Computed values

| compound | theory | remark | result |
|---|---|---|---|
| Ir3Be on amorphous SiO2 | r2SCAN with HSE06 band edges | a learned potential made the glass; doubtful | Schottky barrier height for holes 4.637 eV |
| MoC(10$\bar{1}$0) (P$\bar{6}$m2) deposited on CdSe(11$\bar{2}$0) (P6$_3$mc) | r2SCAN+rVV10 | - | minimum atom–atom distance between film and substrate 1.96 Å; interface dipole potential 0.70 eV |